DFT results

the reaction Zr(cyclo[CCHCHCHCH])Cl3* → ZrCl3* + cyclo[CCHCHCHCH]* on Si-terminated ZrSi2(021) (axes c < a < b) was studied in harmonic transition-state theory on RPBE//rev-vdW-DF2 (remark: close to its periodic image, so may depend on the cell's size; DFT didn't follow the whole path), where its log10(k_f/s⁻¹) at 200 °C equals 1.4, its log10(k_f/s⁻¹) at 300 °C equals 3.2, its log10(k_f/s⁻¹) at 400 °C equals 4.5 and its log10 of the site-normalized backward rate constant in s⁻¹ at unit coverages, 300 °C equals 4.3.

Within r2SCAN+rVV10, RuO4 adsorbed on F-terminated Si(100)-(2×1) with one F per dimer atom (coverage 0.85 × 10¹⁴ cm⁻², molecular state) (remark: not checked against measurements; at best metastable, as a reacted form is lower in r2SCAN+rVV10) is found to have an energy of adsorption, negative when adsorption is favorable of -0.56 eV.

Within r2SCAN, an O atom (bonded to 3 Ga; 2.59 Å from the defect) at interstitial H (charge -1; as H on metal; nearest metals Ga at 1.7 Å, Zn at 1.7 Å, Ga at 3.0 Å, Ga at 3.1 Å and Ga at 3.2 Å) in a-GaZnO (Ga:Zn = 5:1) (remark: such values missed their lab check; a learned potential made the glass; usually not the lowest form at this charge; includes a lasting rearrangement of the glass) is found to have a nuclear quadrupole coupling constant C_Q of ¹⁷O of -2.95 MHz and an electric-field-gradient (EFG) asymmetry η of 0.58.

V_O-F_O in hafnium(IV) silicate (space group I41/amd, No. 141) (charge 0, spin 1/2, about Cs symmetry, nucleus: O with 1 Si at 1.63 Å and 2 Hf at 2.13 to 2.24 Å, 2.97 Å from the atom with the most spin) was studied in DD-PBE0 on HSE06 geometries (remark: this charge is never the stable one), where its isotropic ¹⁷O hyperfine constant A_iso equals -6.82 MHz, its ¹⁷O anisotropic HFCC A_aniso (A∥ = A_iso + 2A_aniso) equals -1.27 MHz and its atomic spin population (Voronoi partitioning) equals 0.012 electrons.

Within PBEsol, the band of the antisymmetric C-H stretch of CH3 bonded to C (2 modes per cell) at the reacting site after the step EtSH → SEt* + H* (EtSH dissociates at a bond to H) on adsorbate-free Ru(0001) (1.0 nm² supercell) (remark: not checked against measurements; the product may have lower forms) is found to have an IR intensity per cell with the field normal to the surface of 3.2 km/mol.

A Ga atom (bonded to 5 O at 1.85 to 2.06 Å) in amorphous oxide with a metal composition of In:Ga:Zn = 1:4:1 (non-defective cell, melt-quench realization 7) was studied in r2SCAN (remark: such values missed their lab check; a learned potential made the glass), where its ⁷¹Ga QCC (C_Q) equals -15.5 MHz and its electric-field-gradient (EFG) asymmetry η equals 0.49.

Within HSE06 on r2SCAN geometries, Rh_i in amorphous Al3O3N (total charge +2, E_F halfway between the band edges, sample mean over cells with the metal at each cell's lowest-energy site) (remark: not checked against measurements; a learned potential made the glass) is found to have an incorporation energy relative to an isolated Rh atom of -1.55 eV.

Within r2SCAN+rVV10, the band of the Si-O stretch of OH bonded to Si (the higher in wavenumber of 2 such; one mode per cell) at the reacting site before the step O-H* + MoO2Cl2 → O-MoO2Cl* + HCl on fully OH-covered Si-face 4H-SiC(0001) surface (one OH on each surface Si) (1.0 nm² supercell) (remark: an idealized termination) is found to have a harmonic frequency ω of 926 cm^-1 and a ν̃_harm with H replaced by ²H of 923 cm^-1.

I_i migration in trinickel silicide (space group Pm-3m, No. 221) (resting configuration: I substitutes for Si and expels it, in I2 gas at 1 bar, ideal dilute solution without compound formation) was studied in r2SCAN + harmonic transition-state theory (remark: not checked against measurements; the lowest interstitial has a host atom off its site, which may take a high barrier to reach; the whole cell distorts with the interstitial, so it may depend much on the cell's size; the small cell strains the interstitial, raising its energy; the small cell strains the saddle, raising its energy; one saddle of the network is mostly a move of host atoms, with an assumed prefactor; a lower path may have been missed; reaching this path from the most stable site may cost more), where its log10 permeability in atoms/(m·s) at 100 °C equals -117.9, its log10 permeability in atoms/(m·s) at 400 °C equals -57.7 and its log10 permeability in atoms/(m·s) at 800 °C equals -29.6.

Within r2SCAN, Ga_Hf-C_O in ordered Hf0.5Zr0.5O2 (space group Pc, No. 7) (ordered alloy, lowest-energy configuration for each charge state) (remark: not checked against measurements) is found to have a lowest eigenvalue of the elastic dipole tensor in charge state +3, with the Fermi level at the VBM (positive for lattice expansion) of 0.7 eV, an intermediate principal value of the elastic dipole tensor (positive = expansive) for charge state +3, Fermi level at the VBM of 6.6 eV and a P_max(q = +3, E_F = E_VBM), largest eigenvalue of the elastic dipole tensor (positive = expansion) of 22.8 eV.

Within PBEsol on HSE06 geometries, Sn_Ga-Cd_Ga in alpha-gallium mononitride (charge +1, spin 1/2, about Cs symmetry, nucleus: Ga with 4 N at 1.94 to 1.95 Å, 4.35 Å from the atom with the most spin, mean of 2 alike) (remark: the isotropic part lacks core polarization) is found to have a ⁶⁹Ga isotropic hyperfine coupling of -11.0 MHz and a ⁶⁹Ga anisotropic hyperfine parameter b (A∥ = a + 2b) of 0.81 MHz.

the reaction Ti(N(CH3)2)3(Cp)* → Ti(cyclo[CCHCHCHCH])(N(CH3)2)3* + H* on Si-terminated C54-TiSi2(111) was studied in harmonic transition-state theory on r2SCAN+rVV10//rev-vdW-DF2 (remark: the same calculation in rev-vdW-DF2 missed its lab check on barriers), where its log10(k_f/s⁻¹) at 200 °C equals 2.2, its log10(k_f/s⁻¹) at 300 °C equals 4.0, its log10(k_f/s⁻¹) at 400 °C equals 5.3 and its common logarithm of the reaction probability per molecule striking the surface from the gas at 300 °C equals -5.2.

A Ga atom (bonded to 5 O at 1.89 to 2.11 Å) in amorphous In-Ga-Zn oxide (In:Ga:Zn = 1:2:1) (defect-free, quenched sample 8) was studied in HSE06 on r2SCAN geometries (remark: such values missed their lab check; a learned potential made the glass), where its ⁷¹Ga QCC (C_Q) equals -19.8 MHz.

The reaction Te-O + H2O → Te-OH + H-O of one molecule with one Te-O bond in non-crystalline TeO2 (at the bond giving the lowest saddle point located) was studied in r2SCAN+rVV10 (remark: barely checked against measurements; a learned potential made the glass; probably about 0.2 eV too low, to judge by coupled cluster on molecules; the molecule may have easier ways to react; a higher saddle may lie on the way; includes the molecule's move from another atom, where it may react more easily), where its reaction barrier measured from the molecule's most stable state beside the bond equals 0.66 eV.

Within PBEsol ΔSCF on r2SCAN+rVV10 geometries, an F atom (bonded to C; one of 3 alike) of intact adsorbed hexafluorobutadiene on adsorbate-free W(110) (at a coverage of 0.88/nm²) (remark: not checked against measurements; at best metastable, as a reacted form is lower) is found to have a ΔE_B(F 1s) + Φ(adsorbate-free surface), relative to the average over 3 F bonded to C in gaseous C4F6 of -3.55 eV.

In on Ga's site next to Zr on Ga's site in beta-Ga2O3 (space group C2/m) (charge +1, on the Ga site with 6 O at 1.94 to 2.07 Å) was studied in r2SCAN (remark: such values missed their lab check, which had only other elements), where its initial-state chemical shift of the gallium 2p binding energy for one atom 2.7 Å from the centre of the defect, referenced to the perfect lattice equals 0.46 eV, its initial-state chemical shift of the gallium 2p binding energy for one atom 2.8 Å from the centre of the defect, referenced to the perfect lattice equals 0.37 eV, its initial-state Ga 2p BE shift vs. pristine bulk (one atom at 4.1 Å from the defect center, lower-valued of 2 distinct environments there) equals 0.23 eV, its initial-state chemical shift of the gallium 2p binding energy, referenced to the perfect lattice, for the atom with the higher value of 2 distinct kinds lying 4.1 Å from the centre of the defect equals 0.45 eV, its initial-state chemical shift of the gallium 2p binding energy for one atom 4.2 Å from the centre of the defect, referenced to the perfect lattice equals 0.51 eV and its initial-state chemical shift of the gallium 2p binding energy for one atom 4.8 Å from the centre of the defect, referenced to the perfect lattice equals 0.47 eV.

Within HISS, interstitial O near the interface of amorphous SiO2 on amorphous InGaZnO4 (model 2) (0.4 Å into the amorphous SiO2 from interface 2, bonded to 2 O at charge +2, bonded to 1 Si + 2 Zn at charge -2) (remark: one site in one model; the same calculation in HSE06 missed its lab check) is found to have an effective correlation energy U (negative for negative-U behavior), charge state +1 of -0.01 eV.

Within r2SCAN+rVV10 on rev-vdW-DF2 geometries, an ordered monolayer of the carboxylic acid C11H5F17O2 (R-COOH → RCOO* + ½ H2, R = 1H,1H,2H,2H-perfluorodecyl) on bare Ag(111) substrate (grafting density 3.47 molecules/nm², 1 per simulation cell) (remark: this kind of calculation missed its lab check; such changes were mostly too negative) is found to have a Φ_coated − Φ_uncoated of 1.56 eV.

Al on Hf's site next to Si on Hf's site in HfO2 (space group Pca21) (charge -1, C1 symmetry, local vibrational mode: the 2nd highest of 3, mainly a stretch of O-Si) was studied in PBEsol at r2SCAN's lattice (remark: its lab check passed, but had no case like this), where its harmonic frequency ω equals 860 cm^-1.

Within r2SCAN+rVV10 on rescaled r2SCAN geometries, one boron atom captured by a single vacancy in columbium (space group Im-3m, No. 229) (B neighboring 11 Nb, incl. vacancy formation, μ_B from B2H6 with H2 as product) (remark: not checked against measurements) is found to have a solution energy without ZPE correction of 1.43 eV and an energy of dissolution (r2SCAN ZPVE included) of 1.02 eV.

Within r2SCAN, zirconium(IV) oxide (space group Pca21, No. 29) (polar orthorhombic structure with a > c > b, (001) plane sheared in the [010] direction, all other stresses relaxed to zero) (remark: on a k-mesh that may miss the band edges) is found to have a calculated band gap at 8.8% shear strain of 4.21 eV and a calculated band gap at 9.6% shear strain of 4.18 eV.

Interstitial Fe in ceria (CeO2) (space group Fm-3m) (with the pure elements as reservoirs) was studied in rev-vdW-DF2 with HSE06 band edges (remark: a lower state may be missing; not checked against measurements), where its formation energy with the Fermi level at midgap equals 1.18 eV and its equilibrium charge state for a mid-gap Fermi level equals 1 e.

Si–Cl bond cleavage by F⁻ in Si(SiH3)3–Cl (a cluster model of halogen-etched silicon) in aqueous solution (plus 2 explicit H2O, etchant conc. 1 M, proceeding associatively) was studied in PBE0-D3(BJ)/SMD//B3LYP-D4 (remark: this method missed its lab check; no saddle was found, so a constrained structure stands in for it), where its Gibbs free energy of TS2 (Si–Cl bond cleavage) relative to the separated reactants at 25 °C equals -25.3 kJ/mol.

Within rev-vdW-DF2, polar α-In2Se3-type monolayer In2Te3 covered with a monolayer of GaSe (2×2 on √3×√3 R30°, polar layer lattice-matched by strain and polarized away from GaSe, contact on its octahedral side) (remark: not checked against measurements) is found to have a ΔE_C (GaSe − polar layer) of 1.128 eV and a conduction band edge E_c of GaSe with respect to the vacuum level beneath the polar layer of -3.087 eV.